[r²SCAN] Sc₃Ni₂In₄ (P-6, #174): bulk modulus B0 = 92 GPa
[r²SCAN] Ag₅BS₄ (Pmmn, #59): interband ε2 at 3 eV = 5.1, interband ε2 at 5 eV = 7.1
[r²SCAN] Sc₅ZrIr₄ (P4/mmm, #123): Re εr at 633 nm wavelength = -6.9, optical dielectric constant (imaginary part, 633 nm) = 15
[r²SCAN] SmFeB4 (Pbam) (remark: metallic, and in good metals electrons carry most of the heat): B/G = 1.07, longitudinal sound velocity = 7.85 km/s, sound velocity vT (shear mode) = 5.06 km/s, Debye velocity = 5.55 km/s, Debye temperature = 767 K, theoretical minimum κL = 2.2 W m⁻¹ K⁻¹